| Crystal | Method | Remark | Energy change of the surface reaction, each species adsorbed on its own [eV] |
|---|---|---|---|
| elementary step cyclo[CH(CH2CH3)CH2CH2CH2CH2]* → cyclo[C(CH2CH3)CH2CH2CH2CH2]* + H* on the Ni(111) surface | RPBE//rev-vdW-DF2 | not checked against measurements | 0.88 |
| the reaction NH3* + Cl* → NH2* + HCl* on Si-terminated ZrSi2(021) (axes c < a < b) | rev-vdW-DF2 | not checked against measurements | 0.92 |